DFT results

| crystal | theory | remark | result |
|---|---|---|---|
| Al(C<sub>2</sub>H<sub>5</sub>)<sub>2</sub>F on the mixed aluminum/iridium-terminated IrAl (110) surface | rev-vdW-DF2 | - | d<sub>min</sub>(Al–Ir), adsorbate Al to surface Ir 2.46 Å; shortest adsorbate-surface Al-Al bond length 2.74 Å; d<sub>min</sub>(C–Ir), adsorbate C to surface Ir 2.24 Å; d<sub>min</sub>(F–Al), adsorbate F to surface Al 1.91 Å; r<sub>max</sub>(Al–C), adsorbate-internal bonds 2.46 Å; adsorbate C–C bond length 1.53 Å |
| AlHCl<sub>2</sub>/Ir(111) adsorption system | rev-vdW-DF2 | a bond is so stretched that an adsorbate may be little more than its pieces | d<sub>min</sub>(Al–Ir), adsorbate Al to surface Ir 2.45 Å; d<sub>min</sub>(Cl–Ir), adsorbate Cl to surface Ir 2.50 Å; d<sub>min</sub>(H–Ir), adsorbate H to surface Ir 1.63 Å; r<sub>max</sub>(Al–Cl), adsorbate-internal bonds 2.25 Å |